1. amorphous indium zinc oxide with an atomic In:Zn ratio of 1:5, O atom (bonded to 1 In and 3 Zn; 3.56 Å from the defect) at an O vacancy holding one H (charge -1; as H on metal; the missing O was bonded to 1 In and 3 Zn; nearest metals Zn at 1.6 Å, Zn at 1.9 Å, In at 2.1 Å, Zn at 2.5 Å and Zn at 3.1 Å): HSE06 on r2SCAN geometries (remark: such values missed their lab check; a learned potential made the glass; it may ionize in a larger cell; metals trap two of the electrons, and in HSE06 such forms are almost never as stable as charge +1; the sign means little, as η is near 1) quadrupole coupling C_Q of ¹⁷O -4.13 MHz